{"formula": "tetragonal titanium gallium carbide (Ti6Ga2C)", "sg": "P4/mmm, tetragonal", "case": "uniaxially strained by +2% along [001]", "xc": "PET-MAD-S 1.6 (machine-learned potential)", "softest optical mode frequency at q = 0 (negative if unstable) [cm⁻¹]": 121.4}
{"formula": "orthorhombic GaBAsSb", "sg": "Pmm2, orthorhombic", "xc": "PBEsol", "remark": "metallic, and in good metals electrons carry most of the heat; the lattice part leaves out scattering by electrons, so may be too high", "softest optical mode frequency at q = 0 (negative if unstable) [cm⁻¹]": 62.47, "lattice thermal conductivity (κ_xx + κ_yy + κ_zz)/3 at 300 K [W/mK]": 35.49, "κ_l,avg (300 K, no isotope scattering) [W/mK]": 36.65}